First-principles data

crystal  system  theory  remark  log10 of the upper-bound first-order rate constant (s⁻¹) in the high-pressure limit at 200 °C  log10 of the upper-bound first-order rate constant (s⁻¹) in the high-pressure limit at 300 °C  log10 of the upper-bound first-order rate constant (s⁻¹) in the high-pressure limit at 400 °C
gas-phase reaction Si(NHtBu)4 → Si(NHtBu)3 + NHtBu  -  a collision-limit estimate on ωB97M(2)//PBE0-D3(BJ)  not checked against measurements  -27.1  -18.7  -12.7
gas-phase reaction GaF3(PMe3) → GaF3 + PMe3  -  a collision-limit estimate on r2SCAN-D4//PBE0-D3(BJ)  not checked against measurements  -1.0  2.3  4.6
gas-phase reaction NbF5(OH2) → NbF5 + H2O  -  a collision-limit estimate on PBE0-D3(BJ)  not checked against measurements  8.7  10.0  10.9
gas-phase reaction Ir(thd)(cod) → Ir(cod) + thd  cod: 1,5-cyclooctadiene, thd: 2,2,6,6-tetramethyl-3,5-heptanedionato  a collision-limit estimate on ωB97M-V//PBE0-D3(BJ)  not checked against measurements  -33.1  -23.3  -16.4
the gas-phase reaction Ru(allyl)2(CO)2 → Ru(allyl)2(CO) + CO  -  a collision-limit estimate on ωB97M(2)//PBE0-D3(BJ)  not checked against measurements  -0.1  3.1  5.3
gas-phase reaction TiCl3(OH) → TiCl3 + OH  -  a collision-limit estimate on CCSD(T)//PBE0-D3(BJ)  not checked against measurements  -30.4  -22.2  -16.4
the gas-phase reaction Cu(acac)2 → Cu(acac) + acac  acac: acetylacetonato  a collision-limit estimate on PBE0-D3(BJ)  not checked against measurements  -13.1  -7.2  -3.1
gas-phase reaction Ru(acac)2 → Ru(acac) + acac  acac: acetylacetonato  a collision-limit estimate on PBE0-D3(BJ)  not checked against measurements; a ground state's spin is unsure  -27.5  -19.0  -13.1
gas-phase reaction Si(CH2SiMe3)(NMe2)3 → Si(NMe2)3 + CH2SiMe3  -  a collision-limit estimate on r2SCAN-D4//PBE0-D3(BJ)  not checked against measurements  -16.6  -9.9  -5.1
gas-phase reaction SnHEt3 → SnHEt2 + Et  -  a collision-limit estimate on ωB97M-V//PBE0-D3(BJ)  not checked against measurements  -9.7  -4.5  -0.9
gas-phase reaction ZrMeCl3 → ZrMeCl2 + Cl  -  a collision-limit estimate on ωB97M(2)//PBE0-D3(BJ)  not checked against measurements  -37.1  -27.6  -20.9
the gas-phase reaction Nb(NtBu)(OtBu)3 → Nb(NtBu)(OtBu)2 + OtBu  -  a collision-limit estimate on ωB97M-V//PBE0-D3(BJ)  not checked against measurements  -28.6  -19.8  -13.6